Simulation summary

According to r²SCAN+rVV10, a freestanding Hf0.5Zr0.5O2 membrane with (210) faces and 7 cation layers, derived from the antipolar orthorhombic Pbca polymorph (indexed on a 10.0 × 5.2 × 5.1 Å cell, Hf and Zr in alternate planes, bare) (remark: not checked against measurements) has a vertical distance from cation layer 1 to cation layer 2, counted from the face where the vacuum level is higher of 1.827 Å, a vertical distance from cation layer 2 to cation layer 3, counted from the face where the vacuum level is higher of 1.674 Å, a vertical distance from cation layer 3 to cation layer 4, counted from the face where the vacuum level is higher of 2.040 Å, a vertical distance from cation layer 4 to cation layer 5, counted from the face where the vacuum level is higher of 1.516 Å, a vertical distance from cation layer 5 to cation layer 6, counted from the face where the vacuum level is higher of 2.213 Å and a vertical distance from cation layer 6 to cation layer 7, counted from the face where the vacuum level is higher of 1.292 Å.
According to r²SCAN+rVV10, a freestanding HfO2 membrane with (010) faces and 2 cation layers, derived from the antipolar orthorhombic Pbca polymorph (indexed on a 10.0 × 5.2 × 5.0 Å cell, bare) (remark: not checked against measurements; the film left that phase as it relaxed, and what it became depends on the search) has a cation sublattice layer spacing L1–L2 (L1 at the surface, both faces averaged) of 2.303 Å.
According to r²SCAN+rVV10, a freestanding ZrO2 membrane with (101) faces and 8 cation layers, derived from the polar oIII polymorph (Pca2_1) (polar axis c, with 1 HCl taken up on each face per 37 Å² cell, faces named by its polarization as cut) (remark: not checked against measurements; the film left that phase as it relaxed, and what it became depends on the search) has a cation interlayer distance d_1,2, counted from the positive polar face of 1.477 Å, a cation interlayer distance d_2,3, counted from the positive polar face of 2.124 Å, a cation interlayer distance d_3,4, counted from the positive polar face of 1.571 Å, a cation interlayer distance d_4,5, counted from the positive polar face of 2.065 Å, a cation interlayer distance d_5,6, counted from the positive polar face of 1.598 Å and a cation interlayer distance d_6,7, counted from the positive polar face of 2.078 Å.